{"formula": "4-atom Sn cluster on the W(110) surface", "case": "lowest form found, unreacted with the surface", "xc": "r²SCAN+rVV10", "remark": "this method missed its lab check", "binding energy per atom against isolated adatoms (positive if bound) [eV]": 0.16, "energy to detach one atom as an isolated adatom [eV]": 0.21, "binding energy per atom against free atoms (positive if bound) [eV]": 4.85, "energy to split into adsorbed clusters of 2 and 2 atoms [eV]": 0.15}
{"formula": "4-atom Cu cluster on TiN(111) capped by 1 ML O occupying the N sites of the following layer", "case": "lowest form found, unreacted with the surface", "xc": "RPBE", "remark": "the same calculation in r2SCAN+rVV10 missed its lab check; an idealized termination", "binding energy per atom against isolated adatoms (positive if bound) [eV]": 0.78, "energy to detach one atom as an isolated adatom [eV]": 0.89, "energy per atom relative to the bulk metal [eV]": 1.18, "binding energy per atom against free atoms (positive if bound) [eV]": 1.86, "energy to split into adsorbed clusters of 2 and 2 atoms [eV]": 2.01}
{"formula": "Ti_3 on H-terminated Si(100)-(2×1), one H per dimer atom", "case": "lowest form found, including any reaction with the surface", "xc": "r²SCAN+rVV10", "remark": "this method missed its lab check; an atom lies within the surface; it reacts with the surface, and a lower structure may well be missing", "binding energy per atom against isolated adatoms (positive if bound) [eV]": 1.21, "energy per atom relative to the bulk metal [eV]": 0.66, "binding energy per atom against free atoms (positive if bound) [eV]": 4.21}
{"formula": "a 5-atom Mo cluster on bare GaN(10-10)", "case": "lowest form found, unreacted with the surface", "xc": "r²SCAN+rVV10", "remark": "this method missed its lab check", "binding energy per atom against isolated adatoms (positive if bound) [eV]": 1.36, "energy per atom relative to the bulk metal [eV]": 2.01, "binding energy per atom against free atoms (positive if bound) [eV]": 3.97}
{"formula": "Cu_n (n = 2) on an α-cristobalite SiO2(101) slab carrying 4.9 surface NH2 groups/nm²", "case": "lowest form found, unreacted with the surface", "xc": "r²SCAN+rVV10", "remark": "this method missed its lab check; may include a change of the surface itself; the surface is metastable, as it has a lower form", "binding energy per atom against isolated adatoms (positive if bound) [eV]": 1.00, "energy to detach one atom as an isolated adatom [eV]": 1.99, "energy per atom relative to the bulk metal [eV]": 2.08, "binding energy per atom against free atoms (positive if bound) [eV]": 2.06}
{"formula": "4-atom Ir cluster on the Cu(111) surface", "case": "lowest form found, unreacted with the surface", "xc": "r²SCAN+rVV10", "remark": "this method missed its lab check; a larger cell may hold a lower, longer shape", "binding energy per atom against isolated adatoms (positive if bound) [eV]": 1.52, "energy to detach one atom as an isolated adatom [eV]": 2.61, "energy per atom relative to the bulk metal [eV]": 1.87, "binding energy per atom against free atoms (positive if bound) [eV]": 5.71, "energy to split into adsorbed clusters of 2 and 2 atoms [eV]": 2.65}
{"formula": "a 3-atom W cluster on monolayer 1T-PtSe2", "case": "lowest form found, unreacted with the surface", "xc": "r²SCAN+rVV10", "remark": "this method missed its lab check; includes a reaction with the surface; rests on an intact structure that is metastable against reacting with the surface; the flat form isn't level", "binding energy per atom against isolated adatoms (positive if bound) [eV]": -2.27, "energy to detach one atom as an isolated adatom [eV]": -0.53}
{"formula": "Cu_3 on single-layer WSe2", "case": "lowest form found, unreacted with the surface", "xc": "PBEsol", "remark": "the same calculation in r2SCAN+rVV10 missed its lab check", "binding energy per atom against isolated adatoms (positive if bound) [eV]": 0.70, "energy to detach one atom as an isolated adatom [eV]": 1.05, "energy per atom relative to the bulk metal [eV]": 1.99, "binding energy per atom against free atoms (positive if bound) [eV]": 2.08}
{"formula": "Cu_4 on single-layer MoS2", "case": "lowest form found, unreacted with the surface", "xc": "rev-vdW-DF2", "remark": "the same calculation in r2SCAN+rVV10 missed its lab check", "binding energy per atom against isolated adatoms (positive if bound) [eV]": 0.71, "energy to detach one atom as an isolated adatom [eV]": 1.16, "energy per atom relative to the bulk metal [eV]": 1.49, "binding energy per atom against free atoms (positive if bound) [eV]": 2.11, "energy to split into adsorbed clusters of 2 and 2 atoms [eV]": 1.34}
{"formula": "6-atom W cluster on the Ta(110) surface", "case": "lowest form found, unreacted with the surface", "xc": "RPBE", "remark": "the same calculation in r2SCAN+rVV10 missed its lab check", "binding energy per atom against isolated adatoms (positive if bound) [eV]": 0.63, "energy to detach one atom as an isolated adatom [eV]": 1.07, "energy per atom relative to the bulk metal [eV]": 0.93, "binding energy per atom against free atoms (positive if bound) [eV]": 6.72, "energy to split into adsorbed clusters of 4 and 2 atoms [eV]": 1.19, "energy to split into adsorbed clusters of 3 and 3 atoms [eV]": 1.48}
{"formula": "adsorbed Ir 3-mer on O-modified Ru(0001) (2×2 adlayer, θ = 1/4, hcp threefold sites)", "case": "lowest form found, including any reaction with the surface", "xc": "r²SCAN+rVV10", "remark": "this method missed its lab check; it reacts with the surface, and a lower structure may well be missing; the slab's magnetism may be an artefact", "binding energy per atom against isolated adatoms (positive if bound) [eV]": 1.17, "energy per atom relative to the bulk metal [eV]": 1.47, "binding energy per atom against free atoms (positive if bound) [eV]": 6.11}
{"formula": "a 6-atom Sn cluster on bare cubic TaN(100), distorted", "case": "lowest form found, unreacted with the surface", "xc": "r²SCAN+rVV10", "remark": "this method missed its lab check; the slab's magnetism may be an artefact; a cluster reacted with the surface in this method; a soft, vacancy-free slab, unlike the real crystal", "binding energy per atom against isolated adatoms (positive if bound) [eV]": 0.03, "energy to detach one atom as an isolated adatom [eV]": 0.10, "binding energy per atom against free atoms (positive if bound) [eV]": 3.59, "energy to split into adsorbed clusters of 4 and 2 atoms [eV]": 0.53, "energy to split into adsorbed clusters of 3 and 3 atoms [eV]": 0.70}
{"formula": "clean m-ZrO2(-111) surface with an adsorbed Ru_6 cluster", "case": "lowest form found, unreacted with the surface", "xc": "rev-vdW-DF2", "remark": "the same calculation in r2SCAN+rVV10 missed its lab check; rests on an intact structure that is metastable against reacting with the surface", "binding energy per atom against isolated adatoms (positive if bound) [eV]": 1.75, "energy to detach one atom as an isolated adatom [eV]": 2.51}
{"formula": "Ir3 cluster adsorbed on clean NiAl(110)", "case": "lowest form found, unreacted with the surface", "xc": "RPBE", "remark": "the same calculation in r2SCAN+rVV10 missed its lab check", "binding energy per atom against isolated adatoms (positive if bound) [eV]": 0.44, "energy to detach one atom as an isolated adatom [eV]": 0.90, "energy per atom relative to the bulk metal [eV]": 1.14, "binding energy per atom against free atoms (positive if bound) [eV]": 5.39}
{"formula": "a 5-atom Co cluster on bare TiC(100)", "case": "lowest form found, unreacted with the surface", "xc": "r²SCAN+rVV10", "remark": "this method missed its lab check; rests on an intact structure that is metastable against reacting with the surface", "binding energy per atom against isolated adatoms (positive if bound) [eV]": 0.90, "energy to detach one atom as an isolated adatom [eV]": 0.98, "binding energy per atom against free atoms (positive if bound) [eV]": 3.86, "energy to split into adsorbed clusters of 3 and 2 atoms [eV]": 1.53}
{"formula": "6-atom Au cluster on single-layer hexagonal BN", "case": "lowest form found, unreacted with the surface", "xc": "HSE06+D3(BJ)//r²SCAN+rVV10", "remark": "the same calculation in r2SCAN+rVV10 missed its lab check", "binding energy per atom against isolated adatoms (positive if bound) [eV]": 1.77, "binding energy per atom against free atoms (positive if bound) [eV]": 2.09, "energy to split into adsorbed clusters of 4 and 2 atoms [eV]": 2.20}
{"formula": "a 6-atom Rh cluster on bare RuO2(110)", "case": "lowest form found, unreacted with the surface", "xc": "PBEsol", "remark": "the same calculation in r2SCAN+rVV10 missed its lab check; includes a change of the slab's own moment; the slab's magnetism may be an artefact", "binding energy per atom against isolated adatoms (positive if bound) [eV]": 1.20, "energy to detach one atom as an isolated adatom [eV]": 1.01}
{"formula": "Ta6 cluster adsorbed on clean MgO(100)", "case": "lowest form found, unreacted with the surface", "xc": "r²SCAN+rVV10", "remark": "this method missed its lab check", "binding energy per atom against isolated adatoms (positive if bound) [eV]": 3.54, "energy to detach one atom as an isolated adatom [eV]": 4.27, "energy per atom relative to the bulk metal [eV]": 2.81, "binding energy per atom against free atoms (positive if bound) [eV]": 5.49, "energy to split into adsorbed clusters of 4 and 2 atoms [eV]": 5.13, "energy to split into adsorbed clusters of 3 and 3 atoms [eV]": 6.82}
{"formula": "a 6-atom Pt cluster on Ti(0001)", "case": "lowest form found, unreacted with the surface", "xc": "RPBE", "remark": "the same calculation in r2SCAN+rVV10 missed its lab check; a larger cell may hold a lower, longer shape; the slab's magnetism may be an artefact", "binding energy per atom against isolated adatoms (positive if bound) [eV]": -0.11, "energy to detach one atom as an isolated adatom [eV]": -0.19, "energy per atom relative to the bulk metal [eV]": -1.64, "binding energy per atom against free atoms (positive if bound) [eV]": 6.47, "energy to split into adsorbed clusters of 4 and 2 atoms [eV]": -0.14, "energy to split into adsorbed clusters of 3 and 3 atoms [eV]": -0.34}
{"formula": "a 4-atom Ag cluster on hydroxylated α-Al2O3(0001), with 15.3 bridging OH per nm²", "case": "lowest form found, unreacted with the surface", "xc": "r²SCAN+rVV10", "remark": "this method missed its lab check", "binding energy per atom against isolated adatoms (positive if bound) [eV]": 1.03, "energy to detach one atom as an isolated adatom [eV]": 1.72, "energy per atom relative to the bulk metal [eV]": 1.50, "binding energy per atom against free atoms (positive if bound) [eV]": 1.67, "energy to split into adsorbed clusters of 2 and 2 atoms [eV]": 0.95}
{"formula": "4-atom W cluster on the Al(111) surface", "case": "lowest form found, unreacted with the surface", "xc": "r²SCAN+rVV10", "remark": "this method missed its lab check; rests on an intact structure that is metastable against reacting with the surface", "binding energy per atom against isolated adatoms (positive if bound) [eV]": 1.98, "energy to detach one atom as an isolated adatom [eV]": 2.46, "energy per atom relative to the bulk metal [eV]": 2.72, "binding energy per atom against free atoms (positive if bound) [eV]": 5.63}
{"formula": "3-atom Ru cluster on the Ag(111) surface", "case": "lowest form found, unreacted with the surface", "xc": "RPBE", "remark": "the same calculation in r2SCAN+rVV10 missed its lab check", "binding energy per atom against isolated adatoms (positive if bound) [eV]": 1.45, "energy to detach one atom as an isolated adatom [eV]": 2.28, "energy per atom relative to the bulk metal [eV]": 2.57, "binding energy per atom against free atoms (positive if bound) [eV]": 3.40}
{"formula": "Zn4 cluster adsorbed on clean AlN(10-10)", "case": "lowest form found, unreacted with the surface", "xc": "HSE06+D3(BJ)//r²SCAN+rVV10", "remark": "the same calculation in r2SCAN+rVV10 missed its lab check", "binding energy per atom against isolated adatoms (positive if bound) [eV]": 0.03, "binding energy per atom against free atoms (positive if bound) [eV]": 1.07, "energy to split into adsorbed clusters of 2 and 2 atoms [eV]": 0.25}
{"formula": "5-atom Al cluster on bare β-Mo2N(001)", "case": "lowest form found, unreacted with the surface", "xc": "RPBE", "remark": "the same calculation in r2SCAN+rVV10 missed its lab check", "binding energy per atom against isolated adatoms (positive if bound) [eV]": 0.22, "energy to detach one atom as an isolated adatom [eV]": 0.28, "energy per atom relative to the bulk metal [eV]": -0.29, "binding energy per atom against free atoms (positive if bound) [eV]": 3.44, "energy to split into adsorbed clusters of 3 and 2 atoms [eV]": 0.46}
{"formula": "a 6-atom Al cluster on graphene", "case": "lowest form found, unreacted with the surface", "xc": "PBEsol", "remark": "the same calculation in r2SCAN+rVV10 missed its lab check", "binding energy per atom against isolated adatoms (positive if bound) [eV]": 0.97, "energy per atom relative to the bulk metal [eV]": 1.57, "binding energy per atom against free atoms (positive if bound) [eV]": 2.23, "energy to split into adsorbed clusters of 4 and 2 atoms [eV]": 3.67, "energy to split into adsorbed clusters of 3 and 3 atoms [eV]": 3.85}
{"formula": "W_2 on single-layer MoSe2", "case": "lowest form found, unreacted with the surface", "xc": "PBEsol", "remark": "the same calculation in r2SCAN+rVV10 missed its lab check; rests on an intact structure that is metastable against reacting with the surface", "binding energy per atom against isolated adatoms (positive if bound) [eV]": 1.74, "energy to detach one atom as an isolated adatom [eV]": 3.49, "energy per atom relative to the bulk metal [eV]": 5.46, "binding energy per atom against free atoms (positive if bound) [eV]": 3.69}
{"formula": "4-atom Rh cluster on the Pt(111) surface", "case": "lowest form found, unreacted with the surface", "xc": "RPBE", "remark": "the same calculation in r2SCAN+rVV10 missed its lab check", "binding energy per atom against isolated adatoms (positive if bound) [eV]": 0.46, "energy to detach one atom as an isolated adatom [eV]": 0.62, "energy per atom relative to the bulk metal [eV]": 0.92, "binding energy per atom against free atoms (positive if bound) [eV]": 4.06, "energy to split into adsorbed clusters of 2 and 2 atoms [eV]": 0.79}
{"formula": "a 2-atom Pt cluster on Co(0001)", "case": "lowest form found, unreacted with the surface", "xc": "r²SCAN+rVV10", "remark": "this method missed its lab check", "binding energy per atom against isolated adatoms (positive if bound) [eV]": 0.18, "energy to detach one atom as an isolated adatom [eV]": 0.36, "energy per atom relative to the bulk metal [eV]": 0.56, "binding energy per atom against free atoms (positive if bound) [eV]": 5.55}
{"formula": "4-atom Rh cluster on the Mo(110) surface", "case": "lowest form found, unreacted with the surface", "xc": "r²SCAN+rVV10", "remark": "this method missed its lab check", "binding energy per atom against isolated adatoms (positive if bound) [eV]": 0.14, "energy to detach one atom as an isolated adatom [eV]": 0.28, "energy per atom relative to the bulk metal [eV]": -0.35, "binding energy per atom against free atoms (positive if bound) [eV]": 6.13, "energy to split into adsorbed clusters of 2 and 2 atoms [eV]": 0.45}
{"formula": "clean m-HfO2(-111) surface with an adsorbed Ni_6 cluster", "case": "lowest form found, unreacted with the surface", "xc": "PBEsol", "remark": "the same calculation in r2SCAN+rVV10 missed its lab check; rests on an intact structure that is metastable against reacting with the surface", "binding energy per atom against isolated adatoms (positive if bound) [eV]": 1.53, "energy to detach one atom as an isolated adatom [eV]": 1.61}
{"formula": "3-atom rhodium cluster adsorbed on the hydrogen-passivated Si0.5Ge0.5(100)-(2×1) surface (one H on every dimer atom)", "case": "lowest form found, including any reaction with the surface", "xc": "r²SCAN+rVV10", "remark": "this method missed its lab check; an atom lies within the surface; it reacts with the surface, and a lower structure may well be missing", "binding energy per atom against isolated adatoms (positive if bound) [eV]": 0.26, "energy per atom relative to the bulk metal [eV]": 0.83, "binding energy per atom against free atoms (positive if bound) [eV]": 4.96}
{"formula": "Sb_3 on single-layer WS2", "case": "lowest form found, unreacted with the surface", "xc": "PBEsol", "remark": "the same calculation in r2SCAN+rVV10 missed its lab check; a much lower form may have been missed", "binding energy per atom against isolated adatoms (positive if bound) [eV]": 1.96, "energy to detach one atom as an isolated adatom [eV]": 2.63, "binding energy per atom against free atoms (positive if bound) [eV]": 2.15}